First-principles data

With DFT (PBEsol), we obtain for Si$_\text{Ga}$ in trigonal Co$_2$Ga$_2$Ge [P-3m1, No. 164] (1 out of 12) an energy of substitution of -0.33 eV.
With rev-vdW-DF2, we obtain for orthorhombic CuNi$_3$Al$_6$ [Amm2, No. 38] a D(E) averaged from about 0.4 eV below to about 0.4 eV above E$_F$ of 0.239 states/eV per atom.
With HSE06 hybrid DFT, we obtain for Va$_\text{N}^{0}$ (site 3 of 4) in tetragonal V$_3$W$_3$N$_4$ [P4mm, No. 99] (pure-element reservoirs, 40-atom supercell) (remark: doubtful: it includes the strain energy of another functional's geometry) a formation energy E$_f$ of 0.45 eV.
Calculations on W substituting for Ba in Ba2BiTaO6 [R-3] (1 in 6) with r2SCAN meta-GGA yield a net spin magnetic moment per cell of 2 Bohr magnetons and a maximum spin magnetic moment on a single atom of 1.126 Bohr magnetons.
With DFT (PBEsol), we obtain for Zn$_\text{Sn}$ in orthorhombic Ca$_2$SnO$_4$ (calcium orthostannate) [Pbam, No. 55] (1 out of 4) (remark: doubtful: the moment doesn't fit the electron count, so bands are partly filled on this k-mesh) a net spin magnetic moment per cell of 1.637 Bohr magnetons and a maximum spin magnetic moment on a single atom of 0.232 Bohr magnetons.
With HSE06 hybrid DFT, we obtain for Va$_\text{O}^{0}$ (site 1 of 4) in orthorhombic HfW$_2$TiO$_8$ [Imm2, No. 44] (pure-element reservoirs, 36-atom supercell) (remark: doubtful: it includes the strain energy of another functional's geometry) a formation energy E$_f$ of 5.68 eV.
Calculations on monoclinic SrRuSi$_2$ [P2$_1$/m, No. 11] with r2SCAN meta-GGA yield a volume per atom of 19.3 Å3/atom.
With MACE-MPA-0+D3(BJ) (machine-learned potential), we obtain for monoclinic AgCdInSe$_3$ [Cm, No. 8] a formation enthalpy of -0.44 eV atom⁻¹.
With TM, we obtain for Sb$_\text{Mg}$ (site 3 of 3) in orthorhombic Mg$_4$STe$_3$ [Pmn2$_1$, No. 31] (1 out of 16) a net spin magnetic moment per cell of 1 Bohr magnetons and a maximum spin magnetic moment on a single atom of 0.288 Bohr magnetons.
Calculations on hexagonal Zr$_4$AlC$_2$Sb [P-6m2, No. 187] with DFT (PBEsol) yield a formation enthalpy of -0.80 eV atom⁻¹.
Calculations on Va$_\text{Pt}^{0}$ (5-fold site) in tetragonal La$_2$Pt$_3$AgSn$_4$ [P-4m2, No. 115] (simulation box of 30 atoms) with HSE06 hybrid DFT yield a D(E) averaged from about 0.4 eV below to about 0.4 eV above E$_F$ of 0.373 states/eV per atom.
With HSE06 hybrid DFT, we obtain for CdZn4Te5 [I-4] a volume per atom of 30.2 Å3/atom.
With r2SCAN meta-GGA, we obtain for Cu$_\text{i}^{0}$ in rhombohedral Mg$_3$Zn$_4$S$_5$Se$_2$ [R3m, No. 160] (pure-element reservoirs, 42-atom supercell) a formation energy E$_f$ of 3.13 eV.
Calculations on tetragonal Au$_2$AsPO$_8$ [P-4, No. 81] with DFT (PBEsol) yield a bulk modulus B$_0$ of 56 GPa.
Calculations on the (100) surface of LaBiTe [Pnma] (12.0 Å film) with DFT (PBEsol) yield an E$_{vac}$ − E$_F$ of 4.34 eV.
With r2SCAN meta-GGA, we obtain for trigonal HfPt$_2$O$_6$ [P-31m, No. 162] a calculated maximum bandgap in the neighbourhood of the Fermi energy of 2.048 eV and a calculated energy gap between occupied and unoccupied states of 2.048 eV.
Calculations on the (11-20) surface of CaAlSiH [P3m1] (10.3 Å film) with DFT-LDA yield an electron affinity χ of 3.94 eV.
Calculations on Si$_\text{Ga}$ in tetragonal AgCu$_2$GaS$_4$ [I-42m, No. 121] (1 out of 4) with SOGGA11 yield a D(E) averaged from about 0.4 eV below to about 0.4 eV above E$_F$ of 0.621 states/eV per atom.
Calculations on monoclinic WVMo$_2$Se$_8$ [Cm, No. 8] with r2SCAN+D3(BJ) yield a D(E) averaged from about 0.4 eV below to about 0.4 eV above E$_F$ of 0.343 states/eV per atom.
With r2SCAN meta-GGA, we obtain for the (100) surface of tetragonal SrCaAg [I4mm, No. 107] (film thickness 5.7 Å) a D(E) averaged from about 0.2 eV below to about 0.2 eV above E$_F$ of 0.789 states/eV per atom.
Calculations on the (100) surface of tetragonal YTaGe [P4/nmm, No. 129] (film thickness 10.0 Å) with r2SCAN meta-GGA yield a specific surface energy of 1.90 J m-2.
Calculations on Cu substituting for Zn in Sc4AuZnGa2 [R-3m] (1 in 4) with DFT (PBEsol) yield a D(E) averaged from about 0.4 eV below to about 0.4 eV above E$_F$ of 0.728 states/eV per atom.
With SevenNet-l3i5 (machine-learned potential), we obtain for the (11-20) surface of rhombohedral Ba$_2$PdSe [R-3m, No. 166] (film thickness 6.8 Å) a specific surface energy of 0.48 J m-2.
With r2SCAN+SOC, we obtain for Zr$_\text{Ti}$ in cubic Ti$_3$Zn$_3$N [Fd-3m, No. 227] (1 out of 12) an energy of substitution of 0.12 eV.